Calculated properties

amorphous Ga$_2$O$_3$, Ga atom (bonded to 5 O; 2.51 Å from the defect) at interstitial H (charge +1; as a hydroxyl; nearest metals Ga at 2.4 Å, Ga at 2.5 Å, Ga at 2.7 Å, Ga at 3.1 Å and Ga at 3.3 Å) / HSE06 on r2SCAN geometries (remark: such values missed their lab check; a learned potential made the glass; includes a lasting rearrangement of the glass) / C_Q(⁷¹Ga) -13.9 MHz
amorphous indium-gallium oxide (1:1 In:Ga), Ga atom (bonded to 4 O; 3.00 Å from the defect) at interstitial H (charge +1; as a hydroxyl; nearest metals Ga at 2.4 Å, In at 2.7 Å, Ga at 3.0 Å, Ga at 3.0 Å and In at 3.1 Å) / LAK on r2SCAN geometries (remark: such values missed their lab check; a learned potential made the glass) / C_Q(⁷¹Ga) 19.1 MHz
low-density amorphous structure of InGaZnO$_4$ at 4.75 grams per cubic centimetre, Ga atom (neighbours O at 1.83, 1.85 and 1.92 Å; H at 1.61 Å; nearest metal In at 2.90 Å; 1.61 Å from the defect) at interstitial H (charge -1; as H on metal; nearest metals Ga at 1.6 Å, In at 2.2 Å, Zn at 3.5 Å, Zn at 3.8 Å and In at 4.0 Å) / HSE06 on r2SCAN geometries (remark: such values missed their lab check; a learned potential made the glass; usually not the lowest form at this charge) / C_Q(⁷¹Ga) 14.2 MHz / EFG tensor asymmetry 0.74
amorphous gallium-zinc oxide (2:1 Ga:Zn), Ga atom (bonded to 4 O; 3.63 Å from the defect) at an O vacancy holding one H (charge -1; as H on metal; the missing O was bonded to 2 Ga and 1 Zn; nearest metals Ga at 1.4 Å, Zn at 1.5 Å, Ga at 2.1 Å, Zn at 3.1 Å and Ga at 3.3 Å) / LAK on r2SCAN geometries (remark: such values missed their lab check; a learned potential made the glass; metals trap two of the electrons, and in HSE06 such forms are almost never as stable as charge +1; the sign means little, as η is near 1) / C_Q(⁷¹Ga) 18.9 MHz
amorphous gallium-zinc oxide (1:5 Ga:Zn), Ga atom (bonded to 4 O; 2.92 Å from the defect) at interstitial H (charge -1; as H on metal; nearest metals Zn at 1.6 Å, Zn at 1.8 Å, Zn at 2.6 Å, Ga at 2.9 Å and Zn at 3.2 Å) / LAK on r2SCAN geometries (remark: such values missed their lab check; a learned potential made the glass; usually not the lowest form at this charge) / C_Q(⁷¹Ga) -17.2 MHz
amorphous mixed oxide of indium, gallium and zinc in the atomic proportions 2:1:2, Ga atom (bonded to 4 O; 3.71 Å from the defect) at interstitial H (charge -1; as a hydroxyl; nearest metals Zn at 2.3 Å, Ga at 2.5 Å, Ga at 2.5 Å, Zn at 2.6 Å and Zn at 2.8 Å) / HSE06 on r2SCAN geometries (remark: such values missed their lab check; a learned potential made the glass; metals trap two of the electrons, and in HSE06 such forms are almost never as stable as charge +1) / C_Q(⁷¹Ga) -15.7 MHz
amorphous In-Ga oxide (In:Ga = 1:2), Ga atom (bonded to 4 O; 3.41 Å from the defect) at an O vacancy (charge 0; the missing O was bonded to 2 In and 1 Ga; nearest metals Ga at 1.6 Å, In at 1.9 Å, In at 2.4 Å, Ga at 3.0 Å and Ga at 3.4 Å) / HSE06 on r2SCAN geometries (remark: such values missed their lab check; a learned potential made the glass) / C_Q(⁷¹Ga) 17.2 MHz
amorphous In-Ga-Zn oxide (In:Ga:Zn = 1:1:2), Ga atom (bonded to 5 O at 1.88 to 2.15 Å), defect-free, quenched sample 3 / r2SCAN with semicore states (remark: such values missed their lab check; a learned potential made the glass) / C_Q(⁷¹Ga) -29.2 MHz
amorphous Ga-Zn oxide (Ga:Zn = 5:1), Ga atom (bonded to 4 O; 3.07 Å from the defect) at interstitial H (charge -1; as H on metal; nearest metals Ga at 1.7 Å, Ga at 2.0 Å, Ga at 2.5 Å, Zn at 2.9 Å and Ga at 3.1 Å) / r²SCAN (remark: such values missed their lab check; a learned potential made the glass; usually not the lowest form at this charge) / C_Q(⁷¹Ga) 26.9 MHz / EFG tensor asymmetry 0.50
amorphous indium-gallium oxide (2:1 In:Ga), Ga atom (bonded to 4 O; to 5 O without the defect; 2.23 Å from the defect) at an O vacancy (charge +2; the missing O was bonded to 2 In and 2 Ga; nearest metals Ga at 2.2 Å, In at 2.6 Å, In at 2.7 Å, Ga at 2.7 Å and Ga at 3.4 Å) / HSE06 on r2SCAN geometries (remark: such values missed their lab check; a learned potential made the glass) / C_Q(⁷¹Ga) 18.2 MHz
amorphous mixed oxide of indium, gallium and zinc in the atomic proportions 1:3:2, Ga atom (bonded to 4 O at 1.82 to 1.87 Å), undefected host, quenched structure no. 2 / r2SCAN with semicore states (remark: such values missed their lab check; a learned potential made the glass) / C_Q(⁷¹Ga) -7.4 MHz
amorphous mixed oxide of indium, gallium and zinc in the atomic proportions 3:1:1, Ga atom (bonded to 5 O at 1.90 to 2.05 Å), undefected host, quenched structure no. 1 / HSE06 on r2SCAN geometries (remark: such values missed their lab check; a learned potential made the glass) / C_Q(⁷¹Ga) 16.7 MHz
amorphous In-Ga-Zn oxide (In:Ga:Zn = 1:2:1), Ga atom (bonded to 4 O; 3.46 Å from the defect) at an O vacancy holding one H (charge -1; as H on metal; the missing O was bonded to 1 In, 1 Ga and 1 Zn; nearest metals In at 2.0 Å, Zn at 2.1 Å, Ga at 2.6 Å, Ga at 3.2 Å and Zn at 3.5 Å) / r²SCAN (remark: such values missed their lab check; a learned potential made the glass; metals trap two of the electrons, and in HSE06 such forms are almost never as stable as charge +1; includes a lasting rearrangement of the glass) / C_Q(⁷¹Ga) 18.8 MHz / EFG tensor asymmetry 0.62
amorphous mixed oxide of indium, gallium and zinc in the atomic proportions 2:3:1, Ga atom (with a share of the trapped electrons; neighbours O at 1.84, 1.87 and 2.29 Å; nearest metal Ga at 2.48 Å; 1.45 Å from the defect) at an O vacancy (charge 0; the missing O was bonded to 1 In and 2 Ga; nearest metals Ga at 1.4 Å, Ga at 1.7 Å, In at 2.3 Å, Ga at 3.5 Å and Zn at 3.6 Å) / r²SCAN (remark: such values missed their lab check; a learned potential made the glass) / C_Q(⁷¹Ga) 40.1 MHz / EFG tensor asymmetry 0.41
amorphous In-Ga-Zn oxide (In:Ga:Zn = 3:1:2), Ga atom (bonded to 4 O at 1.81 to 1.90 Å), defect-free, quenched sample 6 / r2SCAN with semicore states (remark: such values missed their lab check; a learned potential made the glass) / C_Q(⁷¹Ga) -18.0 MHz
amorphous In-Ga-Zn oxide (In:Ga:Zn = 2:2:1), Ga atom (bonded to 4 O at 1.84 to 1.90 Å), defect-free, quenched sample 3 / HSE06 on r2SCAN geometries (remark: such values missed their lab check; a learned potential made the glass; the sign means little, as η is near 1) / C_Q(⁷¹Ga) 13.4 MHz